crystal	space group	system	theory	remark	result
CaNiZnP2	I-4m2	-	PBE+rVV10L	-	density of states within about 0.2 eV of the Fermi level 0.451 states/eV per atom
hexagonal ordered Si0.5Sn0.5	P63/mmc	(0001)-oriented surface, H-passivated thin film, t = 20.7 Å	DFT (PBE)	-	ionization potential 4.50 eV
gallium mononitride (GaN)	-	thin (110)-oriented layer, thickness ≈ 10 Å, In substituted for the outermost Ga	DFT-LDA	-	ionization potential 5.07 eV
tetragonal Cd1 Cl6 Cs2 Pb1	P4/mmm	-	HSE06@PBE	-	calculated band gap 2.00 eV
trigonal Ba1 Ca1 Ga4 P4	P-3m1	neutral calcium interstitial (Ca_i), 30-atom supercell, elemental reference states	r2SCAN+SOC	doubtful: it includes the strain energy of another functional's geometry	defect formation energy 0.10 eV
B4 magnesium monoxide	-	(11-20)-oriented surface, thickness t = 8.3 Å	DFT (PBEsol)	-	mean distance to the nearest neighbour 1.934 Å; distance between the film's outermost nuclei 6.563 Å; shortest distance between two atoms 1.903 Å
trigonal Pt1 S1 Se1	P3m1	titanium atom occupying a platinum lattice site (Ti_Pt) (next to 6 Se), substitution level 1/8	PBE+D3(BJ)	-	substitution energy -1.90 eV
rhombohedral As1 Ge1 P1 Zn1	R3m	(11-20)-oriented surface, thickness t = 8.0 Å	DFT (PBE)	-	electron affinity 4.66 eV
hexagonal Mo1 Nb1 S8 W2	P-6m2	neutral missing tungsten atom (V_W), 36-atom supercell, elemental reference states	r2SCAN+rVV10	doubtful: it includes the strain energy of another functional's geometry	defect formation energy 6.05 eV
monoclinic Ag1 Al2 Cu1	Cm	(010)-oriented surface, thickness t = 7.4 Å	PBE+D3(BJ)	-	work function 4.14 eV
CuPt-ordered InAs0.5Sb0.5	-	(11-20)-oriented surface, thickness t = 8.9 Å	DFT (PBEsol)	-	mean distance to the nearest neighbour 2.673 Å; distance between the film's outermost nuclei 7.655 Å; shortest distance between two atoms 2.621 Å
SiGe7	P3m1	neutral Ge vacancy (site 3 of 7), 72-atom cell, Si-rich	DFT-LDA	doubtful: it includes the strain energy of another functional's geometry	defect formation energy 2.75 eV